Simulation summary

α-quartz silica, Ge_Si-Na_i complex, charge 0, spin 1/2, about C1 symmetry, nucleus: Ge with 4 O at 1.82 to 1.91 Å, part of the defect and with the most spin by DD-PBE0 on HSE06 geometries (remark: this charge is never the stable one) → quadrupole coupling eQVzz/h of ⁷³Ge -48.1 MHz, net spin on the atom (in its Voronoi cell) 0.528 electrons
monoclinic zirconia in P21/c, Ge_Zr-Y_Zr complex, charge 0, spin 1/2, about C1 symmetry, nucleus: Ge with 6 O at 1.86 to 2.02 Å, part of the defect, 2.87 Å from the atom with the most spin by r²SCAN on HSE06 geometries (remark: a lower, rearranged state exists) → quadrupole coupling eQVzz/h of ⁷³Ge -4.26 MHz, net spin on the atom (in its Voronoi cell) -0.005 electrons